Compound	Case	Theory	Remark	Result
V_O in amorphous In-Zn-O (In:Zn = 1:5 at. ratio)	model 6 (150 atoms/cell)	HSE06 (relaxed in HSE06) + transition-state theory with r²SCAN prefactors	a learned potential made the glass; not checked against measurements	log10 of the defect's diffusivity in cm²/s (charge +2, at 100 °C) -16.4; log10 of the defect's diffusivity in cm²/s (charge +2, at 200 °C) -13.3; log10 of the defect's diffusivity in cm²/s (charge +2, at 300 °C) -11.3; log10 of the defect's diffusivity in cm²/s (charge +2, at 400 °C) -10.0
V_O in amorphous In-Zn-O (In:Zn = 2:1 at. ratio)	model 8 (168 atoms/cell)	HSE06 (relaxed in HSE06) + transition-state theory with r²SCAN prefactors	a learned potential made the glass; not checked against measurements; the highest saddle's energy is only estimated; corrected for the glass's own relaxation	log10 of the defect's diffusivity in cm²/s (charge +2, at 100 °C) -21.8; log10 of the defect's diffusivity in cm²/s (charge +2, at 200 °C) -17.0; log10 of the defect's diffusivity in cm²/s (charge +2, at 300 °C) -13.8; log10 of the defect's diffusivity in cm²/s (charge +2, at 400 °C) -11.7
hydrogen interstitial (H_i) in a-In-Ga-Zn-O with In:Ga:Zn = 3:2:1	model 7 (174 atoms/cell)	HISS + transition-state theory with r²SCAN prefactors	a learned potential made the glass; the activation energy is too high, to judge by measurements	log10 of the defect's diffusivity in cm²/s (charge +1, at 100 °C) -19.8; log10 of the defect's diffusivity in cm²/s (charge +1, at 200 °C) -15.9; log10 of the defect's diffusivity in cm²/s (charge +1, at 300 °C) -13.3; log10 of the defect's diffusivity in cm²/s (charge +1, at 400 °C) -11.5
hydrogen interstitial (H_i) in a-In-Ga-Zn-O with In:Ga:Zn = 4:2:3	average of all samples	r²SCAN + transition-state theory	a learned potential made the glass; the activation energy is too high, to judge by measurements	log10 of the defect's diffusivity in cm²/s (at 100 °C, Fermi level at the conduction band minimum, with trapping at charge -1) -19.6; log10 of the defect's diffusivity in cm²/s (at 200 °C, Fermi level at the conduction band minimum, with trapping at charge -1) -15.6; log10 of the defect's diffusivity in cm²/s (at 300 °C, Fermi level at the conduction band minimum, with trapping at charge -1) -13.0; log10 of the defect's diffusivity in cm²/s (at 400 °C, Fermi level at the conduction band minimum, with trapping at charge -1) -11.1
an O vacancy in amorphous In-Ga-Zn oxide (In:Ga:Zn = 1:1:2)	162-atom sample no. 7	HSE06 (relaxed in HSE06) + transition-state theory with r²SCAN prefactors	a learned potential made the glass; not checked against measurements; corrected for the glass's own relaxation	log10 of the defect's diffusivity in cm²/s (charge +2, at 100 °C) -21.1; log10 of the defect's diffusivity in cm²/s (charge +2, at 200 °C) -16.8; log10 of the defect's diffusivity in cm²/s (charge +2, at 300 °C) -14.2; log10 of the defect's diffusivity in cm²/s (charge +2, at 400 °C) -12.4
H_i in amorphous InGaZnO4 with a low mass density of 4.75 g/cm³	model 6 (168 atoms/cell)	HISS + transition-state theory with r²SCAN prefactors	a learned potential made the glass; the activation energy is too high, to judge by measurements	log10 of the defect's diffusivity in cm²/s (charge +1, at 100 °C) -23.0; log10 of the defect's diffusivity in cm²/s (charge +1, at 200 °C) -18.5; log10 of the defect's diffusivity in cm²/s (charge +1, at 300 °C) -15.5; log10 of the defect's diffusivity in cm²/s (charge +1, at 400 °C) -13.5
an O vacancy in amorphous Ga-Zn oxide (Ga:Zn = 5:1)	174-atom sample no. 2	HSE06 (relaxed in HSE06) + transition-state theory with r²SCAN prefactors	a learned potential made the glass; not checked against measurements	log10 of the defect's diffusivity in cm²/s (charge +2, at 100 °C) -23.4; log10 of the defect's diffusivity in cm²/s (charge +2, at 200 °C) -18.7; log10 of the defect's diffusivity in cm²/s (charge +2, at 300 °C) -15.7; log10 of the defect's diffusivity in cm²/s (charge +2, at 400 °C) -13.6
hydrogen interstitial (H_i) in a-In-Ga-Zn-O with In:Ga:Zn = 2:3:1	model 8 (174 atoms/cell)	HISS + transition-state theory with r²SCAN prefactors	a learned potential made the glass; the activation energy is too high, to judge by measurements	log10 of the defect's diffusivity in cm²/s (at 300 °C, Fermi level at the conduction band minimum, with trapping at charge -1) -14.0; log10 of the defect's diffusivity in cm²/s (at 400 °C, Fermi level at the conduction band minimum, with trapping at charge -1) -12.1
V_O in amorphous Ga-Zn-O (Ga:Zn = 1:2 at. ratio)	model 6 (156 atoms/cell)	HSE06 (relaxed in HSE06) + transition-state theory with r²SCAN prefactors	a learned potential made the glass; not checked against measurements	log10 of the defect's diffusivity in cm²/s (charge +2, at 100 °C) -16.2; log10 of the defect's diffusivity in cm²/s (charge +2, at 200 °C) -13.0; log10 of the defect's diffusivity in cm²/s (charge +2, at 300 °C) -11.0; log10 of the defect's diffusivity in cm²/s (charge +2, at 400 °C) -9.7
missing oxygen atom in amorphous In-Ga-Zn oxide with In, Ga and Zn in the atomic ratio 5:1:3	model 1 (168 atoms/cell)	DD-PBE0 + transition-state theory with r²SCAN prefactors	a learned potential made the glass; not checked against measurements; a lower path may be missing	log10 of the defect's diffusivity in cm²/s (charge +2, at 100 °C) -19.3; log10 of the defect's diffusivity in cm²/s (charge +2, at 200 °C) -15.8; log10 of the defect's diffusivity in cm²/s (charge +2, at 300 °C) -13.6; log10 of the defect's diffusivity in cm²/s (charge +2, at 400 °C) -12.0
missing oxygen atom in amorphous In-Ga-Zn oxide with In, Ga and Zn in the atomic ratio 4:1:1	model 6 (174 atoms/cell)	HSE06 + transition-state theory with r²SCAN prefactors	a learned potential made the glass; not checked against measurements	log10 of the defect's diffusivity in cm²/s (charge +2, at 100 °C) -14.2; log10 of the defect's diffusivity in cm²/s (charge +2, at 200 °C) -11.4; log10 of the defect's diffusivity in cm²/s (charge +2, at 300 °C) -9.7; log10 of the defect's diffusivity in cm²/s (charge +2, at 400 °C) -8.5
an O vacancy in amorphous Ga-Zn oxide (Ga:Zn = 2:1)	168-atom sample no. 6	DD-PBE0 + transition-state theory with r²SCAN prefactors	a learned potential made the glass; not checked against measurements; the highest saddle's energy is only estimated	log10 of the defect's diffusivity in cm²/s (at 100 °C, Fermi level at the conduction band minimum, with trapping at charge 0) -49.6; log10 of the defect's diffusivity in cm²/s (at 200 °C, Fermi level at the conduction band minimum, with trapping at charge 0) -39.3; log10 of the defect's diffusivity in cm²/s (at 300 °C, Fermi level at the conduction band minimum, with trapping at charge 0) -32.6; log10 of the defect's diffusivity in cm²/s (at 400 °C, Fermi level at the conduction band minimum, with trapping at charge 0) -27.9